Computed values

At the r²SCAN level, Ni3BaO6 (space group C2/m) (temperature: 300) (remark: without scattering by spins) shows a phonon thermal conductivity κ_ph in the direction where it is highest, from the Boltzmann equation with r2SCAN at 300 K of 18.77 W/(m·K), an average lattice thermal conductivity κ_L at 300 K without isotope scattering (Boltzmann transport equation, r2SCAN) of 14.09 W/(m·K), a lattice thermal conductivity along the a axis at 300 K from the Boltzmann transport equation with r2SCAN of 18.76 W/(m·K), a component of the lattice thermal conductivity tensor along b at 300 K (DFT-r2SCAN, BTE) of 16.80 W/(m·K) and a c-axis κ_lat at 300 K from first-principles Boltzmann transport (r²SCAN) of 6.54 W/(m·K).
According to r2SCAN+rVV10, SnGeTe2 (space group R3m) has a phonon thermal conductivity κ_ph in the direction where it is highest, from the Boltzmann equation with r2SCAN at 300 K of 4.99 W/(m·K).
At the r²SCAN level, Al3Cs3OSe4S (space group P-1) (temperature: 300) shows a phonon thermal conductivity κ_ph in the direction where it is highest, from the Boltzmann equation with r2SCAN at 300 K of 0.71 W/(m·K), an average lattice thermal conductivity κ_L at 300 K without isotope scattering (Boltzmann transport equation, r2SCAN) of 0.38 W/(m·K), a r2SCAN BTE 4ph share of heat-carrying phonon scattering at T = 300 K of 17.0 %, a r2SCAN BTE mean free path Λ_50 at 50% thermal conductivity accumulation at 300 K of 2.5 nm, a lattice thermal conductivity along the a axis at 300 K from the Boltzmann transport equation with r2SCAN of 0.22 W/(m·K) and a component of the lattice thermal conductivity tensor along b at 300 K (DFT-r2SCAN, BTE) of 0.31 W/(m·K).
At the r²SCAN level, PbTeO3 (space group P41) (temperature: 300) shows a phonon thermal conductivity κ_ph in the direction where it is highest, from the Boltzmann equation with r2SCAN at 300 K of 0.78 W/(m·K), an average lattice thermal conductivity κ_L at 300 K without isotope scattering (Boltzmann transport equation, r2SCAN) of 0.74 W/(m·K), a r2SCAN BTE 4ph share of heat-carrying phonon scattering at T = 300 K of 17.4 %, a r2SCAN BTE mean free path Λ_50 at 50% thermal conductivity accumulation at 300 K of 8.3 nm, a lattice thermal conductivity along the a axis at 300 K from the Boltzmann transport equation with r2SCAN of 0.72 W/(m·K) and a component of the lattice thermal conductivity tensor along b at 300 K (DFT-r2SCAN, BTE) of 0.72 W/(m·K).
At the r2SCAN+rVV10 level, NaAlSbAs3 (space group Pnma) (temperature: 300) shows a phonon thermal conductivity κ_ph in the direction where it is highest, from the Boltzmann equation with r2SCAN at 300 K of 2.16 W/(m·K), an average lattice thermal conductivity κ_L at 300 K without isotope scattering (Boltzmann transport equation, r2SCAN) of 1.15 W/(m·K), a r2SCAN BTE 4ph share of heat-carrying phonon scattering at T = 300 K of 27.4 %, a r2SCAN BTE mean free path Λ_50 at 50% thermal conductivity accumulation at 300 K of 7.3 nm, a lattice thermal conductivity along the a axis at 300 K from the Boltzmann transport equation with r2SCAN of 0.54 W/(m·K) and a component of the lattice thermal conductivity tensor along b at 300 K (DFT-r2SCAN, BTE) of 2.16 W/(m·K).
At the r²SCAN level, magnesium cobaltite (space group Fd-3m) (temperature: 300) shows a phonon thermal conductivity κ_ph in the direction where it is highest, from the Boltzmann equation with r2SCAN at 300 K of 64.19 W/(m·K), an average lattice thermal conductivity κ_L at 300 K without isotope scattering (Boltzmann transport equation, r2SCAN) of 64.95 W/(m·K), a r2SCAN BTE 4ph share of heat-carrying phonon scattering at T = 300 K of 2.1 %, a r2SCAN BTE mean free path Λ_50 at 50% thermal conductivity accumulation at 300 K of 195.5 nm, a lattice thermal conductivity along the a axis at 300 K from the Boltzmann transport equation with r2SCAN of 64.19 W/(m·K) and a component of the lattice thermal conductivity tensor along b at 300 K (DFT-r2SCAN, BTE) of 64.19 W/(m·K).
According to r²SCAN, Pb3Sb4O9 (space group R3) (temperature: 300) has a phonon thermal conductivity κ_ph in the direction where it is highest, from the Boltzmann equation with r2SCAN at 300 K of 0.51 W/(m·K), an average lattice thermal conductivity κ_L at 300 K without isotope scattering (Boltzmann transport equation, r2SCAN) of 0.46 W/(m·K), a r2SCAN BTE 4ph share of heat-carrying phonon scattering at T = 300 K of 20.5 %, a r2SCAN BTE mean free path Λ_50 at 50% thermal conductivity accumulation at 300 K of 4.9 nm, a lattice thermal conductivity along the a axis at 300 K from the Boltzmann transport equation with r2SCAN of 0.43 W/(m·K) and a component of the lattice thermal conductivity tensor along b at 300 K (DFT-r2SCAN, BTE) of 0.43 W/(m·K).
At the r²SCAN level, Cs2SnBrCl5 (space group I4mm) (temperature: 300) shows a phonon thermal conductivity κ_ph in the direction where it is highest, from the Boltzmann equation with r2SCAN at 300 K of 0.44 W/(m·K), an average lattice thermal conductivity κ_L at 300 K without isotope scattering (Boltzmann transport equation, r2SCAN) of 0.43 W/(m·K), a r2SCAN BTE 4ph share of heat-carrying phonon scattering at T = 300 K of 25.1 %, a r2SCAN BTE mean free path Λ_50 at 50% thermal conductivity accumulation at 300 K of 7.8 nm, a lattice thermal conductivity along the a axis at 300 K from the Boltzmann transport equation with r2SCAN of 0.44 W/(m·K) and a component of the lattice thermal conductivity tensor along b at 300 K (DFT-r2SCAN, BTE) of 0.44 W/(m·K).
At the r2SCAN+rVV10 level, In5CsTe8 (space group P2) (temperature: 300) shows a phonon thermal conductivity κ_ph in the direction where it is highest, from the Boltzmann equation with r2SCAN at 300 K of 1.15 W/(m·K), an average lattice thermal conductivity κ_L at 300 K without isotope scattering (Boltzmann transport equation, r2SCAN) of 0.87 W/(m·K), a r2SCAN BTE 4ph share of heat-carrying phonon scattering at T = 300 K of 15.9 %, a r2SCAN BTE mean free path Λ_50 at 50% thermal conductivity accumulation at 300 K of 14.0 nm, a lattice thermal conductivity along the a axis at 300 K from the Boltzmann transport equation with r2SCAN of 1.15 W/(m·K) and a component of the lattice thermal conductivity tensor along b at 300 K (DFT-r2SCAN, BTE) of 1.12 W/(m·K).
At the r2SCAN+rVV10 level, SnHgTl2Te4 (space group I-42m) (temperature: 300) shows a phonon thermal conductivity κ_ph in the direction where it is highest, from the Boltzmann equation with r2SCAN at 300 K of 0.43 W/(m·K), an average lattice thermal conductivity κ_L at 300 K without isotope scattering (Boltzmann transport equation, r2SCAN) of 0.30 W/(m·K), a r2SCAN BTE 4ph share of heat-carrying phonon scattering at T = 300 K of 29.1 %, a r2SCAN BTE mean free path Λ_50 at 50% thermal conductivity accumulation at 300 K of 7.3 nm, a lattice thermal conductivity along the a axis at 300 K from the Boltzmann transport equation with r2SCAN of 0.24 W/(m·K) and a component of the lattice thermal conductivity tensor along b at 300 K (DFT-r2SCAN, BTE) of 0.24 W/(m·K).
According to r²SCAN, CaBe2N2 (space group I4/mcm) (temperature: 300) has a phonon thermal conductivity κ_ph in the direction where it is highest, from the Boltzmann equation with r2SCAN at 300 K of 19.54 W/(m·K), an average lattice thermal conductivity κ_L at 300 K without isotope scattering (Boltzmann transport equation, r2SCAN) of 15.98 W/(m·K), a r2SCAN BTE 4ph share of heat-carrying phonon scattering at T = 300 K of 15.6 %, a r2SCAN BTE mean free path Λ_50 at 50% thermal conductivity accumulation at 300 K of 12.3 nm, a lattice thermal conductivity along the a axis at 300 K from the Boltzmann transport equation with r2SCAN of 19.54 W/(m·K) and a component of the lattice thermal conductivity tensor along b at 300 K (DFT-r2SCAN, BTE) of 19.54 W/(m·K).
According to r²SCAN, ZnCdSeS (space group R3m) has a phonon thermal conductivity κ_ph in the direction where it is highest, from the Boltzmann equation with r2SCAN at 300 K of 5.76 W/(m·K).